rock-salt SiC (Fm-3m) by GFN1-xTB (tight binding) => theoretical smallest direct gap 6.025 eV [observed: SiC (3C, F-43m): smallest direct gap 6.0 eV (298 K)]